optB86b-vdW predicts that a stack of α-In2Se3-type In2S3 (fourfold side down), α-In2Se3-type In2S3 (fourfold side down) and α-In2Se3-type In2S3 (fourfold side up) (bottom to top) in AbBcA BaAcB AcBbA stacking (bottom-up stacking notation, uppercase anions) (remark: not checked against measurements; rough, as the gap is nearly or fully closed) has an average electrostatic potential at the atoms of layer 2 relative to those of layer 1 (layers numbered from the bottom) of -1139.4 mV and an average electrostatic potential at the atoms of layer 3 relative to those of layer 2 (layers numbered from the bottom) of 83.1 mV.

r2SCAN + T-matrix and Boltzmann transport gives an oxygen-on-nitrogen substitution (O_N) in hexagonal gallium nitride (q = +1, defect density 1×10²⁰ cm⁻³, without phonon-carrier scattering, orientational average) (remark: this method missed its lab check on dopants that give free carriers; the defect's scattering is probably a little low) a lattice thermal conductivity κ_L at 300 K including only the force-constant perturbation of the defect of 197 W/m-K.

DFT (r2SCAN) gives an O atom (bonded to 3 In; 2.57 Å from the defect) at an O vacancy holding two H (charge 0; as two H on metals; the missing O was bonded to 4 In; nearest metals In at 2.0 Å, In at 2.2 Å, In at 2.3 Å, In at 2.6 Å and In at 3.7 Å) in am-In2O3 (remark: not checked against measurements; a learned potential made the glass; with the core hole its sign may differ) an initial-state oxygen 1s core-electron binding energy minus its mean value in the film without defects of -0.29 eV and an initial-state chemical shift of the O 1s XPS binding energy from the same atom's defect-free value of -0.22 eV.

a collision-limit estimate on r2SCAN-D4//PBE0-D3(BJ) predicts that the gas-phase reaction WO(OtBu)4 → WO(OtBu)3 + OtBu (remark: not checked against measurements) has a log10 k_∞ (s⁻¹), upper bound, 200 °C of -16.9, a log10 k_∞ (s⁻¹), upper bound, 300 °C of -10.1 and a log10 k_∞ (s⁻¹), upper bound, 400 °C of -5.4.

PBEsol ΔSCF on r2SCAN geometries gives interstitial H in ZrSiO4 in I41/amd (charge -1, atom: Si with 1 H at 1.61 Å and 4 O at 1.66 to 1.71 Å, 1.6 Å from the defect) (remark: such values missed their lab check; the frozen core may make Si's shifts 10 to 20% too large) a Si 2p core-level shift relative to the perfect crystal of -0.59 eV.

r2SCAN+rVV10 predicts that the reaction [CH3O3S]* + Mo(CO)6 → [CH3O3S]Mo(CO)5* + CO at a full inhibitor layer of methanesulfonic acid (bound by MeSO3H → CH3SO3* + ½ H2; 6.1 per nm²) on W(110) (clean surface) (1.48 nm² periodic slab model) has a d_TS(Mo–O), reacting atoms of 3.23 Å and a d_TS(Mo–C), reacting atoms of 3.28 Å.

non-spin-polarized r2SCAN+rVV10//rev-vdW-DF2 gives the reaction CH3CH* → CH3* + CH* on HfSi(210) (remark: the same calculation in rev-vdW-DF2 missed its lab check; these minima needn't be the lowest) an intrinsic forward barrier from the minimum immediately before the transition state of 1.640 eV and a reverse activation energy relative to the adjacent product-side local minimum of 0.549 eV.

DFT (r2SCAN) gives a Zn atom (bonded to 4 O; to 5 O without the defect; 2.20 Å from the defect) at an O vacancy (charge 0; the missing O was bonded to 1 Ga and 2 Zn; nearest metals Ga at 1.4 Å, Zn at 1.6 Å, Zn at 2.2 Å, Ga at 3.1 Å and Ga at 3.5 Å) in amorphous gallium-zinc oxide (1:1 Ga:Zn) (remark: such values missed their lab check; a learned potential made the glass) a ⁶⁷Zn quadrupole coupling constant (C_Q) of -25.4 MHz and a quadrupole asymmetry parameter η of 0.69.

DFT (r2SCAN) gives decohesion at a (111) layer of tellurium atoms substituting for copper in copper (Cu) in Fm-3m (Te coverage 4.52 atoms nm⁻² or 1 per 4 primitive 1×1 cells, no net cell charge, cleavage through a 2.06 Å interlayer gap) an ideal work of separation (rigid, fully separated) of 1.757 J m⁻².

PBE0-D3(BJ)//ωB97X-D3(BJ) gives gas-phase HfH homolysis to Hf and H (remark: not checked against measurements; an atom's spin-orbit lowering may be too small) a bond cleavage energy at 0 K of 2.65 eV.

HSE06 on r2SCAN geometries gives an O atom (bonded to 1 Ga and 2 Zn at 1.82 to 1.90 Å) in amorphous gallium-zinc oxide (1:2 Ga:Zn) (pristine structure from quench run 2) (remark: such values missed their lab check; a learned potential made the glass) a ¹⁷O quadrupolar coupling constant C_Q of 5.26 MHz.

transition-state theory on HSE06-D3(BJ)//r2SCAN+rVV10 predicts that the reaction CF3C2H4SH → C3H4F3S* + H* (by S-H scission) on amorphous Al2O3 with 7.2 OH per nm² (1.11 nm² cell, gas at 10 Pa) (remark: r2SCAN+rVV10 missed its lab check on sticking probabilities; a lower path may exist; one patch of a glass that a learned potential made; the product can fall back, so it assumes a further step that takes 1 s; the slab has a lower form; with estimated vibrations) has a log10 of the site-normalized net reaction rate in s⁻¹ at 150 °C, with competing channels neglected of -9.6, a log10 of the site-normalized net reaction rate in s⁻¹ at 250 °C, with competing channels neglected of -10.6, a log10 of the site-normalized net reaction rate in s⁻¹ at 350 °C, with competing channels neglected of -11.3 and a log10 of the site-normalized net reaction rate in s⁻¹ at 450 °C, with competing channels neglected of -11.8.

hybrid DFT (HSE06) gives cubic Laves phase SrAl2 (after r2SCAN structural relaxation) a ρ₀ × λ, isotropic constant electron mean free path of 13.1 ×10⁻¹⁶ Ω m².

ωB97M-V/SMD//B3LYP-D4 with 12 explicit outer waters predicts that the reaction of [TaO(OH)3(H2O)2] with C6H6O2 in water to give [Ta(C6H4O2)(OH)3(H2O)] and 2 H2O (ligand, in any protonation state: catecholate) (remark: not checked against measurements, and ωB97M-V/SMD's mean absolute error on binding constants is 1.8 log units) has a log K at 25 °C of 5.1 and a Δ_rG° at 25 °C of -29.1 kJ/mol.

B2GP-PLYP-D3(BJ)//ωB97X-D3(BJ) gives gaseous Rh(EtCp) (name: (ethylcyclopentadienyl)rhodium) (remark: not checked against measurements) an adiabatic ionization potential of 6.13 eV, a VEA of 0.60 eV, an electron affinity E(optimized neutral) − E(optimized anion) of 0.63 eV and a vertical detachment energy of the anion of 0.68 eV.

HSE06 on r2SCAN geometries predicts that SiGe (F-43m) with P on 1.56% of the Ge sites (3.7×10²⁰ cm⁻³) (ordered alloy, periodic array of neutral dopants, at the undoped r2SCAN lattice, no spin-orbit coupling) (remark: not checked against measurements) has an impurity scattering potential for electrons (rms matrix element times cell volume) at q = 0.57 Å⁻¹ and 0.04 eV from the conduction band edge of 16 eV Å³.